Simulation summary

At the PET-OMAD-S+D3(BJ) (machine-learned potential) level, InGaSb<sub>2</sub> [P3m1] (uniaxial [0001] strain of -4.5%) shows a strain energy per atom of 15.21 meV per atom and an axial stress under uniaxial loading (tensile positive) of -3.571 GPa.
According to rigid-ion Morse (force field), GeSi2O6 [C222] (-1% uniaxial strain along [100]) has a strain energy per atom of 0.557 meV per atom and an axial stress under uniaxial loading (tensile positive) of -1.193 GPa.
According to DFT-PBE, In3Cu5O4 [C2] (+2.25% biaxial strain in the (100) plane) has a strain energy per atom of 1.251 meV per atom and an avg. in-plane stress (+ = tension) of 0.690 GPa.
At the DFT-PBEsol level, wurtzite gallium arsenide [P6<sub>3</sub>mc] (+3.6% [0001] uniaxial strain, lateral dimensions fixed) shows a strain energy per atom of 12.77 meV per atom and an axial stress under uniaxial loading (tensile positive) of 4.986 GPa.
At the rigid-ion Morse (force field) level, MgZnO<sub>2</sub> [Cmmm] (-1.6% isotropic strain within the (001) plane) shows a strain energy per atom of 1.700 meV per atom and an avg. in-plane stress (+ = tension) of -1.287 GPa.
At the PET-MAD-S 1.6 (machine-learned potential) level, Ta<sub>3</sub>NbNi<sub>8</sub> [P3m1] ([0001]–[1-100] shear strain: +1.5%) shows a strain energy per atom of 0.584 meV per atom and a stress in shear of 1.013 GPa.
According to DFT-PBEsol, SrTiO3 [P4/mbm] (-1.6% biaxial strain in the (110) plane) has a strain energy per atom of 8.123 meV per atom and an avg. in-plane stress (+ = tension) of -6.814 GPa.
According to SevenNet-l3i5 (machine-learned potential), YNbO4 [P2/c] (-1% biaxial strain in the (010) plane) has a strain energy per atom of 2.327 meV per atom and an avg. in-plane stress (+ = tension) of -2.993 GPa.
According to PET-MAD-S 1.6 (machine-learned potential), TaReMo2P4 [Pmm2] (+2% biaxial strain in the (001) plane) has a strain energy per atom of 14.23 meV per atom and an avg. in-plane stress (+ = tension) of 7.684 GPa.
According to r2SCAN+D3(BJ), Au3Cu3Sn2 [Amm2] (+4.5% uniaxial strain along [100]) (remark: doubtful) has a strain energy per atom of 4.710 meV per atom.
At the DFT (r2SCAN) level, RbFeF4 [P4/mmm] (+3% biaxial strain in the (001) plane, other dimensions held) (remark: doubtful) shows a strain energy per atom of 14.14 meV per atom.
At the MACE-MPA-0 (machine-learned potential) level, TaNbV<sub>2</sub>O<sub>10</sub> [Pm] (uniaxial [010] strain of +2%) shows a strain energy per atom of 2.972 meV per atom and an axial stress under uniaxial loading (tensile positive) of 3.499 GPa.
At the DFT-PBE level, NaLiTaNbO<sub>6</sub> [R3] (+3.6% [0001] uniaxial strain, lateral dimensions fixed) shows a strain energy per atom of 0.736 meV per atom and an axial stress under uniaxial loading (tensile positive) of 0.818 GPa.
At the PET-OMat-S+D3(BJ) (machine-learned potential) level, Ga3AlIn2N6 [P31m] (-1.5% uniaxial strain along [1-100]) shows a strain energy per atom of 2.075 meV per atom and an axial stress under uniaxial loading (tensile positive) of -3.582 GPa.
According to CHGNet 0.3.0 (machine-learned potential), BiSbS<sub>3</sub> [C2] (+2% isotropic strain within the (001) plane) has a strain energy per atom of 1.425 meV per atom and an avg. in-plane stress (+ = tension) of 0.193 GPa.
According to SevenNet-l3i5 (machine-learned potential), Mg<sub>4</sub>SeTe<sub>3</sub> [P3m1] (-1% isotropic strain within the (0001) plane) has a strain energy per atom of 1.314 meV per atom and an avg. in-plane stress (+ = tension) of -0.659 GPa.
According to DFT-PBEsol, Pb<sub>3</sub>ZrTi<sub>2</sub>O<sub>9</sub> [Pm] ([100]–[010] shear strain: +1.5%) has a strain energy per atom of 0.344 meV per atom and a stress in shear of 0.679 GPa.
At the DFT (r2SCAN) level, MoWO<sub>6</sub> [P4/mmm] (+0.5% isotropic strain within the (001) plane) shows a strain energy per atom of 1.429 meV per atom and an avg. in-plane stress (+ = tension) of 3.284 GPa.
According to PBEsol+D3(BJ), InGaSe<sub>2</sub> [R3m] (-0.8% isotropic strain within the (0001) plane) has a strain energy per atom of 1.162 meV per atom and an avg. in-plane stress (+ = tension) of -0.823 GPa.
At the EAM (force field) level, CoNi<sub>3</sub> [R-3m] (+1.5% isotropic strain within the (0001) plane) shows a strain energy per atom of 4.337 meV per atom and an avg. in-plane stress (+ = tension) of 3.970 GPa.
At the PET-OMat-S (machine-learned potential) level, Mg<sub>2</sub>GeSiN<sub>4</sub> [Pc] (+2.25% [100] uniaxial strain, lateral dimensions fixed) shows a strain energy per atom of 5.207 meV per atom and an axial stress under uniaxial loading (tensile positive) of 6.460 GPa.
According to DFT-PBE, Ta<sub>2</sub>Se<sub>8</sub>I [I422] (+0.8% isotropic strain within the (001) plane) has a strain energy per atom of 0.064 meV per atom and an avg. in-plane stress (+ = tension) of 0.269 GPa.
According to DFT (r2SCAN), TlIn3SbBi3 [Amm2] (+1.5% biaxial strain in the (001) plane) has a strain energy per atom of 1.603 meV per atom and an avg. in-plane stress (+ = tension) of 0.677 GPa.
At the MACE-MPA-0+D3(BJ) (machine-learned potential) level, La<sub>2</sub>PbTiO<sub>6</sub> [R-3] (+2.4% isotropic strain within the (0001) plane) shows a strain energy per atom of 16.28 meV per atom and an avg. in-plane stress (+ = tension) of 7.032 GPa.